crystal	space group	functional	valence spin splitting [meV]	valence spin splitting coefficient α [eV Å]	conduction spin splitting [meV]	conduction spin splitting coefficient α [eV Å]
C11H9N3	P-1	r²SCAN with spin–orbit coupling	0.00	0.00	0.00	0.00